| Formula | Space group | Functional | Magnetic moment [μB per atom] |
|---|---|---|---|
| EuOs2P2 | I4/mmm | DFT-r2SCAN | 1.4 |
| cubic perovskite CaCl3Cs | Pm-3m | DFT-r2SCAN | 0.0 |